| compound | system | method | remark | result |
|---|---|---|---|---|
| Mo((CH3)3CN)2(N(CH3)2)2 adsorbed on Mo(321) precovered with 5.4 CO per nm² | surface cell area 1.67 nm² | rev-vdW-DF2 | this method missed its lab check on clean surfaces | adsorption energy ΔE<sub>ads</sub> (exothermic negative) -3.29 eV |
| MgCp2 adsorbed on amorphous HfO2 with 6.7 F per nm² | molecularly adsorbed at 0.84 per nm² | HSE06-D3//r2SCAN+rVV10 | not checked against measurements; partly dissociated, with a bond stretched by over 18%; one small patch, and a learned potential made the glass; the surface is metastable, as it has a lower form; a bond of the surface opens | adsorbate binding energy E<sub>b</sub> (more negative = stronger binding) -1.67 eV |
| H<sub>2</sub>O on Ru(10-15) + 2.4 Me-amd/nm² precoverage | 1.69 nm² cell, Me-amd: N,N'-dimethylacetamidinate | r2SCAN+rVV10//rev-vdW-DF2 | the same calculation in rev-vdW-DF2 missed its lab check on clean surfaces | adsorption energy ΔE<sub>ads</sub> (exothermic negative) -0.79 eV |
| Rh(acac)(CO)2 adsorbed on Rh(111) precovered with 5.1 C2H5 per nm² | 1.57 nm² cell, acac: acetylacetonate | rev-vdW-DF2 | this method missed its lab check on clean surfaces | adsorption energy ΔE<sub>ads</sub> (exothermic negative) -1.65 eV; adsorption energy relative to that on the clean surface (positive = destabilized) 1.62 eV |
| EtOH adsorbed on fluorinated MgO(111), with 13.1 bridging F per nm² | coverage 1.09 per nm², intact | r2SCAN+rVV10 | not checked against measurements | adsorbate binding energy E<sub>b</sub> (more negative = stronger binding) -0.26 eV |
| AlH(CH<sub>3</sub>)<sub>2</sub> on Al-precovered (14.9 nm⁻²), Al-terminated RuAl(100) | surface cell area 1.07 nm² | RPBE//rev-vdW-DF2 | the same calculation in rev-vdW-DF2 missed its lab check on clean surfaces; the layer is metastable | adsorption energy ΔE<sub>ads</sub> (exothermic negative) -0.94 eV; adsorption energy relative to that on the clean surface (positive = destabilized) 0.34 eV |
| Si<sub>3</sub>H<sub>8</sub>* on acac-precovered Si-terminated CoSi<sub>2</sub>(111) (3.4 acac per nm²) | 1.49 nm² cell, acac: acetylacetonate | r2SCAN+rVV10//rev-vdW-DF2 | the same calculation in rev-vdW-DF2 missed its lab check on clean surfaces; the layer has a lower arrangement that the search missed | adsorption energy ΔE<sub>ads</sub> (exothermic negative) -0.34 eV |
| Co(iPr-amd)2 adsorbed on Co/Si-terminated CoSi(100) precovered with 14.1 Si per nm² | 1.56 nm² cell, iPr-amd: N,N'-diisopropylacetamidinate | r2SCAN+rVV10//rev-vdW-DF2 | the same calculation in rev-vdW-DF2 missed its lab check on clean surfaces; the slab's lower magnetic state isn't used; may be bound too weakly, as this method favours another spin | adsorption energy ΔE<sub>ads</sub> (exothermic negative) -1.68 eV |
| NH2 adsorbed on fluorinated α-Al2O3(0001), with 5.1 terminal F and 5.1 bridging F per nm² | coverage 0.73 per nm², intact | r2SCAN+rVV10 | not checked against measurements | adsorbate binding energy E<sub>b</sub> (more negative = stronger binding) -1.50 eV |
| SiH<sub>2</sub>I<sub>2</sub> on the Si-terminated (111) facet of TiSi<sub>2</sub> (C54 structure) after preadsorption of 4.4 CH<sub>3</sub>CH(CH<sub>3</sub>)O per nm² | surface cell area 1.36 nm² | optB88-vdW//rev-vdW-DF2 | the same calculation in rev-vdW-DF2 missed its lab check on clean surfaces; the surface itself rearranges; the layer rearranges into a lower form than its reference; an adsorbed state may be short-lived; the search may have missed a lower arrangement of the layer | adsorption energy ΔE<sub>ads</sub> (exothermic negative) -0.49 eV |
| MoCl4 adsorbed on Si-terminated tetragonal MoSi2(112) precovered with 6.5 CH3 per nm² | 1.24 nm² cell | r2SCAN+rVV10//rev-vdW-DF2 | the same calculation in rev-vdW-DF2 missed its lab check on clean surfaces; the surface itself rearranges; the layer rearranges into a higher form than its reference, and a lower one may exist; the layer has a lower arrangement that the search missed; may include a further rebuilding of the surface | adsorption energy ΔE<sub>ads</sub> (exothermic negative) -0.68 eV |
| TaCl<sub>5</sub> on fluorinated monoclinic ZrO<sub>2</sub>(-111) with 18.0 F/nm² | molecularly adsorbed at 0.75 per nm² | RPBE-D3//r2SCAN+rVV10 | not checked against measurements; the surface is metastable, as it has a lower form; a bond of the surface opens | adsorbate binding energy E<sub>b</sub> (more negative = stronger binding) -0.35 eV |